Simulation summary

orthorhombic cadmium diphosphide / r2SCAN+rVV10 / shear modulus: 30 GPa / Young's modulus: 77 GPa
GdHS (P-6m2) / r2SCAN / shear modulus: 70 GPa / Young's modulus: 169 GPa
half-Heusler NbFeBi / r2SCAN / shear modulus: 63 GPa / Young's modulus: 166 GPa
delafossite YCuO2 (R-3m) / r2SCAN / shear modulus: 36 GPa / Young's modulus: 100 GPa
copper manganese iodide (CuMnI3) (C222_1) / r2SCAN+rVV10 / shear modulus: 10 GPa / Young's modulus: 25 GPa
intermetallic W2TcBe3 (P6_3/mmc) / r2SCAN / shear modulus: 104 GPa / Young's modulus: 272 GPa
gadolinium beryllium silicide (GdBeSi) (P-6m2) / r2SCAN / shear modulus: 82.4 GPa / Young's modulus: 191 GPa
vanadium phosphide (V3P) (Pm-3n) / PBE / shear modulus: 126.8 GPa / Young's modulus: 317 GPa
potassium calcium gold phosphide (KCaAu2P2) (P-3m1) / r2SCAN / shear modulus: 29 GPa / Young's modulus: 74 GPa
OsTeSe (P2_13) / r2SCAN / shear modulus: 104 GPa / Young's modulus: 253 GPa
tantalum molybdenum carbide (TaMoC) (P2_12_12), no spin / r2SCAN / shear modulus: 158 GPa / Young's modulus: 403 GPa
LiSc2BCl2 (P-3m1) / r2SCAN / shear modulus: 38.6 GPa / Young's modulus: 94 GPa